| crystal | system | functional | remark | potential energy relative to the slab at rest and the projectile at infinity [eV] |
|---|---|---|---|---|
| HfO2(-111) (monoclinic, clean surface) | one impact of a neutral 25 eV Ar atom, incident at 75° from the normal, on a line that passes 1.67 Å from Hf 0.9 Å below the top and 1.94 Å from O 0.4 Å below the top, slab at 0 K, at the moment of the greatest force on the projectile | r2SCAN+rVV10 on r2SCAN geometries | not checked against measurements; one trajectory, not a mean | 3.35 |
| pristine Mo(110) | one impact of a neutral 75 eV Ar atom, incident along the normal, aimed at a point 0.1 Å from the middle of the widest gap between the top atoms, on a line that passes 1.56 Å from Mo at the top and 1.72 Å from Mo at the top, slab at 0 K, at the moment of the greatest force on the projectile | PBEsol on r2SCAN geometries | not checked against measurements; one trajectory, not a mean | 43.27 |
| amorphous SiO2 (1.4 free OH nm⁻²) | one impact of a neutral 25 eV Ne atom, incident along the normal, aimed at a point 0.1 Å from the highest Si atom, on a line that passes 1.28 Å from O at the top and 1.96 Å from H 0.1 Å above the top, slab at 0 K, at the moment of the greatest force on the projectile | PBEsol on r2SCAN geometries | not checked against measurements; one trajectory, not a mean; a learned potential made the glass | 12.94 |
| bare Si(100), with buckled dimers (p(2×2)) | one impact of a neutral 50 eV Ne atom, incident along the normal, on a line that passes 1.79 Å from Si at the top and 0.84 Å from Si 1.4 Å below the top, slab at 0 K, at the moment of the greatest force on the projectile | PBEsol on r2SCAN geometries | not checked against measurements; one trajectory, not a mean | 14.33 |
| β-Si3N4(0001) with 6.0 F per nm² and 6.0 NH per nm² | one impact of a neutral 50 eV Ar atom, incident along the normal, aimed at a point 0.1 Å from the highest Si atom, on a line that passes 0.93 Å from F 1.1 Å above the top and 0.10 Å from Si 0.1 Å below the top, slab at 0 K, at the moment of the greatest force on the projectile | RPBE on r2SCAN geometries | not checked against measurements; one trajectory, not a mean | 19.63 |
| reconstructed variant of F-bearing amorphous Al2O3 | one impact of a neutral 25 eV Ar atom, incident along the normal, on a line that passes 1.32 Å from F 0.7 Å above the top and 1.45 Å from Al 0.5 Å below the top, slab at 0 K, at the moment of the greatest force on the projectile | r²SCAN | not checked against measurements; one trajectory, not a mean; a learned potential made the glass | 7.97 |
| substrate-free single-layer h-BN | one impact of a neutral 5 eV F atom, incident along the normal, aimed at a point 0.1 Å from the highest B atom, on a line that passes 0.10 Å from B at the top and 1.38 Å from N at the top, slab at 0 K, at the moment of the greatest force on the projectile | r²SCAN | not checked against measurements; one trajectory, not a mean | 3.30 |
| pristine TiN(100) | one impact of a neutral 25 eV Kr atom, incident along the normal, on a line that passes 1.08 Å from N at the top and 1.12 Å from Ti 0.2 Å below the top, slab at 0 K, at the moment of the greatest force on the projectile | PBEsol on r2SCAN geometries | not checked against measurements; one trajectory, not a mean | 11.16 |